- non-crystalline InGaZnO4 formed by cooling at 3 kelvin per picosecond, O atom (neighbours Ga at 1.83 Å (which has 4 O), Ga at 1.93 Å (5 O), Zn at 2.04 Å (4 O)), no defects, quench #4: LAK ΔSCF on r2SCAN geometries (remark: not checked against measurements; a learned potential made the glass) oxygen 1s core-level binding energy minus its mean value in the film without defects -0.25 eV
- amorphous InGaO_x (In/Ga = 2/1), O atom (bonded to 4 In at 2.07 to 2.28 Å), no defects, quench #2: HSE06 on r2SCAN geometries (remark: such values missed their lab check; a learned potential made the glass) ¹⁷O quadrupolar coupling constant C_Q -1.95 MHz